Computed values

| Compound | Space group | System | Method | Result |
|---|---|---|---|---|
| EuHgSnS4 | Ama2 | 119Sn Mössbauer spectrum | r²SCAN+rVV10 | isomer shift (IS) at the Sn site relative to CaSnO3 or SnO2 1.47 mm/s; nuclear quadrupole splitting of Sn 0.74 mm/s; electric field gradient (EFG) V_zz at tin nuclei -8.42 ×10²¹ V/m²; EFG asymmetry (Sn) 0.63 |
| Rb2In2SnO6 | C2/m | 119Sn Mössbauer spectrum | DFT (r2SCAN) | isomer shift (IS) at the Sn site relative to CaSnO3 or SnO2 0.30 mm/s; nuclear quadrupole splitting of Sn -0.56 mm/s; electric field gradient (EFG) V_zz at tin nuclei 6.77 ×10²¹ V/m²; EFG asymmetry (Sn) 0.08 |
| K2CuSnCl5 | Cmc2_1 | 119Sn Mössbauer parameters | r²SCAN+rVV10 | isomer shift (IS) at the Sn site relative to CaSnO3 or SnO2 4.05 mm/s; nuclear quadrupole splitting of Sn 0.65 mm/s; electric field gradient (EFG) V_zz at tin nuclei -7.81 ×10²¹ V/m²; EFG asymmetry (Sn) 0.23 |
| CaScAuSn | F-43m | 119Sn Mössbauer spectrum | DFT (r2SCAN) | isomer shift (IS) at the Sn site relative to CaSnO3 or SnO2 2.01 mm/s; nuclear quadrupole splitting of Sn 0.00 mm/s |
| Ca3SnTe4 | Cmmm | 119Sn Mössbauer spectrum | r²SCAN+rVV10 | isomer shift (IS) at the Sn site relative to CaSnO3 or SnO2 3.84 mm/s; nuclear quadrupole splitting of Sn 0.07 mm/s; electric field gradient (EFG) V_zz at tin nuclei -0.85 ×10²¹ V/m²; EFG asymmetry (Sn) 0.41 |
| Cu4GaSn | Cmcm | 119Sn Mössbauer parameters | DFT (r2SCAN) | isomer shift (IS) at the Sn site relative to CaSnO3 or SnO2 1.98 mm/s; nuclear quadrupole splitting of Sn 1.22 mm/s; electric field gradient (EFG) V_zz at tin nuclei -14.7 ×10²¹ V/m²; EFG asymmetry (Sn) 0.15 |
| TlAcSnCl6 | P4_2nm | 119Sn Mössbauer parameters | r²SCAN+rVV10 | isomer shift (IS) at the Sn site relative to CaSnO3 or SnO2 4.38 mm/s; nuclear quadrupole splitting of Sn 0.15 mm/s; electric field gradient (EFG) V_zz at tin nuclei -1.71 ×10²¹ V/m²; EFG asymmetry (Sn) 0.61 |
| cubic Ca2Sn | Fm-3m | 119Sn Mössbauer parameters | DFT (r2SCAN) | isomer shift (IS) at the Sn site relative to CaSnO3 or SnO2 1.74 mm/s; nuclear quadrupole splitting of Sn 0.00 mm/s |
| Zr2Ir5Sn | Pbam | 119Sn Mössbauer spectrum | DFT (r2SCAN) | isomer shift (IS) at the Sn site relative to CaSnO3 or SnO2 1.23 mm/s; nuclear quadrupole splitting of Sn 0.46 mm/s; electric field gradient (EFG) V_zz at tin nuclei -5.13 ×10²¹ V/m²; EFG asymmetry (Sn) 0.71 |
| Sc3Ir2PdSn3 | P-62m | 119Sn Mössbauer parameters | DFT (r2SCAN) | isomer shift (IS) at the Sn site relative to CaSnO3 or SnO2 1.61 mm/s; nuclear quadrupole splitting of Sn -1.23 mm/s; electric field gradient (EFG) V_zz at tin nuclei 13.6 ×10²¹ V/m²; EFG asymmetry (Sn) 0.75 |
| TiVRuSn | F-43m | 119Sn Mössbauer parameters | DFT (r2SCAN) | isomer shift (IS) at the Sn site relative to CaSnO3 or SnO2 1.28 mm/s; nuclear quadrupole splitting of Sn 0.00 mm/s |
| Ca5Cu2Sn | I4/mcm | 119Sn Mössbauer parameters | DFT (r2SCAN) | isomer shift (IS) at the Sn site relative to CaSnO3 or SnO2 1.85 mm/s; nuclear quadrupole splitting of Sn -0.25 mm/s; electric field gradient (EFG) V_zz at tin nuclei 2.99 ×10²¹ V/m²; EFG asymmetry (Sn) 0.00 |
| Sc3Ag2Sn | Cmmm | 119Sn Mössbauer parameters | DFT (r2SCAN) | isomer shift (IS) at the Sn site relative to CaSnO3 or SnO2 1.85 mm/s; nuclear quadrupole splitting of Sn -0.25 mm/s; electric field gradient (EFG) V_zz at tin nuclei 2.71 ×10²¹ V/m²; EFG asymmetry (Sn) 0.89 |
| La2Pt8Sn | Amm2 | 119Sn Mössbauer parameters | DFT (r2SCAN) | isomer shift (IS) at the Sn site relative to CaSnO3 or SnO2 1.52 mm/s; nuclear quadrupole splitting of Sn 1.02 mm/s; electric field gradient (EFG) V_zz at tin nuclei -11.8 ×10²¹ V/m²; EFG asymmetry (Sn) 0.54 |
| Rb2Zn2SnTe4 | C2/m | 119Sn Mössbauer parameters | r²SCAN+rVV10 | isomer shift (IS) at the Sn site relative to CaSnO3 or SnO2 3.77 mm/s; nuclear quadrupole splitting of Sn -0.86 mm/s; electric field gradient (EFG) V_zz at tin nuclei 10.4 ×10²¹ V/m²; EFG asymmetry (Sn) 0.04 |
| Pt7SnSb2 | I4/mmm | 119Sn Mössbauer parameters | DFT (r2SCAN) | isomer shift (IS) at the Sn site relative to CaSnO3 or SnO2 1.32 mm/s; nuclear quadrupole splitting of Sn -0.13 mm/s; electric field gradient (EFG) V_zz at tin nuclei 1.61 ×10²¹ V/m²; EFG asymmetry (Sn) 0.00 |
| CdGa2SnAs4 | I-42m | 119Sn Mössbauer parameters | r²SCAN+rVV10 | isomer shift (IS) at the Sn site relative to CaSnO3 or SnO2 1.78 mm/s; nuclear quadrupole splitting of Sn 0.21 mm/s; electric field gradient (EFG) V_zz at tin nuclei -2.58 ×10²¹ V/m²; EFG asymmetry (Sn) 0.00 |
| YNi4Sn | F-43m | 119Sn Mössbauer spectrum | DFT (r2SCAN) | isomer shift (IS) at the Sn site relative to CaSnO3 or SnO2 1.69 mm/s; nuclear quadrupole splitting of Sn 0.00 mm/s |
| NiAs-type CuSn | P63/mmc | 119Sn Mössbauer spectrum | DFT (r2SCAN) | isomer shift (IS) at the Sn site relative to CaSnO3 or SnO2 2.10 mm/s; nuclear quadrupole splitting of Sn -0.59 mm/s; electric field gradient (EFG) V_zz at tin nuclei 7.11 ×10²¹ V/m²; EFG asymmetry (Sn) 0.00 |
| Au3Sn2Bi2 | C2/m | 119Sn Mössbauer parameters | r²SCAN+rVV10 | isomer shift (IS) at the Sn site relative to CaSnO3 or SnO2 2.34 mm/s; nuclear quadrupole splitting of Sn -0.75 mm/s; electric field gradient (EFG) V_zz at tin nuclei 9.04 ×10²¹ V/m²; EFG asymmetry (Sn) 0.08 |
| SnB2S4 | Cccm | 119Sn Mössbauer parameters | DFT (r2SCAN) | isomer shift (IS) at the Sn site relative to CaSnO3 or SnO2 4.10 mm/s; nuclear quadrupole splitting of Sn -0.34 mm/s; electric field gradient (EFG) V_zz at tin nuclei 4.03 ×10²¹ V/m²; EFG asymmetry (Sn) 0.36 |
| Tl2PbSnCl6 | P21/c | 119Sn Mössbauer spectrum | r²SCAN+rVV10 | isomer shift (IS) at the Sn site relative to CaSnO3 or SnO2 4.32 mm/s; nuclear quadrupole splitting of Sn 0.10 mm/s; electric field gradient (EFG) V_zz at tin nuclei -1.12 ×10²¹ V/m²; EFG asymmetry (Sn) 0.71 |
| Li2SrSnBr6 | C2/c | 119Sn Mössbauer parameters | r²SCAN+rVV10 | isomer shift (IS) at the Sn site relative to CaSnO3 or SnO2 4.15 mm/s; nuclear quadrupole splitting of Sn -0.17 mm/s; electric field gradient (EFG) V_zz at tin nuclei 1.91 ×10²¹ V/m²; EFG asymmetry (Sn) 0.78 |
| SrSn(AsO4)2 | P-3 | 119Sn Mössbauer spectrum | DFT (r2SCAN) | isomer shift (IS) at the Sn site relative to CaSnO3 or SnO2 -0.06 mm/s; nuclear quadrupole splitting of Sn 0.39 mm/s; electric field gradient (EFG) V_zz at tin nuclei -4.75 ×10²¹ V/m²; EFG asymmetry (Sn) 0.00 |
| KCrSnO4 | Pm | 119Sn Mössbauer parameters | DFT (r2SCAN) | isomer shift (IS) at the Sn site relative to CaSnO3 or SnO2 0.34 mm/s; nuclear quadrupole splitting of Sn -0.78 mm/s; electric field gradient (EFG) V_zz at tin nuclei 9.23 ×10²¹ V/m²; EFG asymmetry (Sn) 0.30 |
| SrSn | Cmcm | 119Sn Mössbauer spectrum | DFT (r2SCAN) | isomer shift (IS) at the Sn site relative to CaSnO3 or SnO2 1.98 mm/s; nuclear quadrupole splitting of Sn 1.69 mm/s; electric field gradient (EFG) V_zz at tin nuclei -19.4 ×10²¹ V/m²; EFG asymmetry (Sn) 0.53 |
| In8GaSn2 | Immm | 119Sn Mössbauer parameters | DFT (r2SCAN) | isomer shift (IS) at the Sn site relative to CaSnO3 or SnO2 2.65 mm/s; nuclear quadrupole splitting of Sn -0.25 mm/s; electric field gradient (EFG) V_zz at tin nuclei 2.67 ×10²¹ V/m²; EFG asymmetry (Sn) 0.94 |
| DyNiSn | P-62m | 119Sn Mössbauer parameters | DFT (r2SCAN) | isomer shift (IS) at the Sn site relative to CaSnO3 or SnO2 1.66 mm/s; nuclear quadrupole splitting of Sn -0.74 mm/s; electric field gradient (EFG) V_zz at tin nuclei 8.67 ×10²¹ V/m²; EFG asymmetry (Sn) 0.44 |
| LaAu2Ga2Sn | P-3m1 | 119Sn Mössbauer parameters | DFT (r2SCAN) | isomer shift (IS) at the Sn site relative to CaSnO3 or SnO2 2.26 mm/s; nuclear quadrupole splitting of Sn 0.45 mm/s; electric field gradient (EFG) V_zz at tin nuclei -5.49 ×10²¹ V/m²; EFG asymmetry (Sn) 0.00 |
| ordered LaPt2Sn0.5Si1.5 | P-4m2 | 119Sn Mössbauer parameters | DFT (r2SCAN) | isomer shift (IS) at the Sn site relative to CaSnO3 or SnO2 1.57 mm/s; nuclear quadrupole splitting of Sn 1.15 mm/s; electric field gradient (EFG) V_zz at tin nuclei -13.9 ×10²¹ V/m²; EFG asymmetry (Sn) 0.00 |
| Ca2Au15Sn2 | R-3m | 119Sn Mössbauer spectrum | DFT (r2SCAN) | isomer shift (IS) at the Sn site relative to CaSnO3 or SnO2 2.39 mm/s; nuclear quadrupole splitting of Sn 1.23 mm/s; electric field gradient (EFG) V_zz at tin nuclei -14.8 ×10²¹ V/m²; EFG asymmetry (Sn) 0.00 |
| SrSnI4 | C2/m | 119Sn Mössbauer parameters | r²SCAN+rVV10 | isomer shift (IS) at the Sn site relative to CaSnO3 or SnO2 4.06 mm/s; nuclear quadrupole splitting of Sn -0.08 mm/s; electric field gradient (EFG) V_zz at tin nuclei 0.97 ×10²¹ V/m²; EFG asymmetry (Sn) 0.45 |